Calculated properties

At the HSE06+D3(BJ) level, Nb substituting for Ta (site 2 of 2) in 6R-TaS2 (Nb doping level: 12.5%) (remark: doubtful: the cells may differ in a second way, such as a distortion that only some of them made, so their differences needn't come from the stated change) shows a DOS near E_F (about ±0.4 eV) of 0.360 states/eV per atom.

At the BEEF-vdW level, a neutral missing Ni atom (site 4 of 4) in La3YNi8 [Cm] (36-atom host supercell) shows a DOS near E_F (about ±0.4 eV) of 0.712 states/eV per atom.

According to PBEsol, Ba5SrS5O [Cm] has a hole effective mass m_h* harmonically averaged over directions of 0.599 m₀ and an alloy formation enthalpy from the C2/m parent compounds Ba5SrO6 and Ba5SrS6 of 55.77 meV per atom.

According to PET-MAD-S 1.6+D3(BJ) (machine-learned potential), Cs2ThI6 [P-3m1] has a cell volume per atom of 47.0 Å^3/atom.

At the r2SCAN level, a neutral missing Ba atom in Ba4Sr5Ir [I4/mmm] (30-atom simulation cell, with respect to the elemental phases) shows a defect formation energy of 1.02 eV.

According to PBEsol, Mg2Hf3TiO10 [Cm] (remark: doubtful) has an effective mass of electrons of 5.42 m₀.

According to PBEsol+DMFT, YFeCo3B [P6/mmm] has a largest paramagnetic-state d-shell local moment at long times of 2.190 μB and an instantaneous d-shell moment (maximum over sites) of 2.541 μB.

At the r2SCAN level, a (010) film of Bi5Sb7 (thickness ≈ 13 Å, indexed as {11-20} in the underlying hexagonal cell, Sn substituted for the outermost Sb) shows a workfunction of 4.06 eV.

According to PET-OMAD-S (machine-learned potential), WMoPt4 [P4/mmm] has a cell volume per atom of 15.0 Å^3/atom.

According to PBEsol, neutral O in an interstitial position in Ga6As5Sb [P3m1] (36-atom simulation cell, with respect to the elemental phases) has a defect formation energy of -1.25 eV.

At the optPBE-vdW level, N substituting for O (next to 1 Nb) in ZrNbO4F [P2221] (1 in 16) shows a net μ_spin per cell of 0.999 μB and a highest spin magnetic moment among all atomic sites of 0.508 μB.

According to PBEsol, IrPTe(100) surface [Pmn21] (9.6 Å thick film) has an E_surf of 1.49 J m-2.

At the WC level, neutral interstitial Tl in Cs4TlCl5 [I4] (40-atom host supercell) shows a calculated largest spacing between adjacent energy levels near the Fermi level of 2.366 eV and a calculated E_LUMO − E_HOMO of 0.599 eV.

According to HSE06+D3, a sheet of CaHI [P4/nmm] (N = 2 layers) has an energy of cleavage of 0.17 J m-2.

According to r2SCAN, FeCoNi3(11-20) surface [R3m] (8.6 Å thick film) has a net spin moment of 1.41 μ_B/atom.

According to r2SCAN+SOC, Cd substituting for vanadium in NiV2S4 [P-1] (1/10 substitution) has a DOS near E_F (about ±0.4 eV) of 0.660 states/eV per atom.

According to r2SCAN, neutral interstitial Na in CsNaTlBi [R3m] (32-atom simulation cell, with respect to the elemental phases) has a defect formation energy of 0.47 eV.

According to HSE06+D3, Pb2TiRuO6 [Pm] has an effective mass of electrons of 1.46 m₀.

According to PBEsol, Nb2CN(11-20) surface [P3m1] (6.2 Å thick film) has a workfunction of 3.81 eV.

At the PBEsol+D3 level, Lu2O2Se(11-20) surface [P-3m1] (3.7 Å thick film) shows an electron affinity of 2.71 eV.

At the PBEsol level, Ta3Nb2Fe(100) surface [Cmmm] (9.0 Å thick film) shows an E_surf of 2.49 J m-2.

According to GLLB-SC, Be2CdSe3 [Fdd2] has an effective mass of electrons of 0.23 m₀.

According to r2SCAN, Ta2C(10-10) surface [P-31m] (12.4 Å thick film) has an E_surf of 3.51 J m-2.

At the PBEsol level, Mg3Bi2 [R-3c] shows a lowest ω_opt(Γ) (< 0 if imaginary) of 33.97 cm-1.

At the r2SCAN level, Nb2W4PtAl [Pm] shows a ΔE_f of -0.13 eV/atom.

According to r2SCAN, Zr3NiCu2Al3 [P-62m] has a cell volume per atom of 16.3 Å^3/atom.

According to HSE06, a neutral Pd-on-Ag antisite defect in Pd2AgZn [Fm-3m] (32-atom host supercell) has a DOS near E_F (about ±0.4 eV) of 0.177 states/eV per atom.

At the r2SCAN level, Cu substituting for Sn in Sr3Sn2O7 [Cmcm] (1 in 4) (remark: doubtful: the cell's symmetry or starting geometry may have kept it from a lower structure) shows a substitutional energy of 5.45 eV.

At the MACE-MPA-0 (machine-learned potential) level, IrGaO4 [I41md] shows an elastic stiffness c44 of 78.14 GPa, a Voigt-Reuss-Hill Poisson ratio ν_VRH of 0.335, a polycrystalline longitudinal elastic wave velocity v_l of 5.788 km s⁻¹, a S-wave velocity of the polycrystalline material of 2.886 km s⁻¹ and a θ_D from the mean sound velocity of 437.3 K.

At the HSE06 level, MgV4S8 [F-43m] shows a calculated largest spacing between adjacent energy levels near the Fermi level of 1.622 eV, a calculated E_LUMO − E_HOMO of 1.622 eV and a highest spin magnetic moment among all atomic sites of 1.562 μB.

At the r2SCAN level, Pd2Au2Ag3 [C2/m] shows a calculated electronic band gap of 0.00 eV.

At the r2SCAN level, Mo substituting for Ti (site 3 of 3) in MgTi5N6 [C2/m] (1/15 substitution) shows a cell parameter a of 5.186 Å, a unit-cell edge length b of 8.987 Å, a cell parameter along the c axis of 5.200 Å, an avg. dopant–NN distance (6 neighbors) of 2.171 Å and a volumetric strain based on volume per atom of 0.269 %.